Simulation summary

When hexagonal Zr$_5$N$_6$ (space group P6$_3$/mcm, No. 193) is calculated with DFT-r2SCAN, the shear modulus G is 117 GPa and the modulus of elasticity is 296 GPa.

We ran QSGW on trigonal Bi$_2$Ca$_2$Se$_5$ (space group P$\bar{3}$m1, No. 164) and found that its E$_g$^dir (QSGW) is 1.74 eV.